Q: What does r2SCAN+rVV10 with HSE06 band edges give for Mo(110) in contact with Ga2O3(100) (β-gallia structure)?
A: The electron barrier is 0.0388 eV.